First-principles data

Formula & Symmetry & Method & Volumetric mass density [g cm⁻³] & Electronic DOS g(E_F) [per eV per atom] \\
\hline
YMgAl & F-43m & PBEsol & 2.97 & 0.11 \\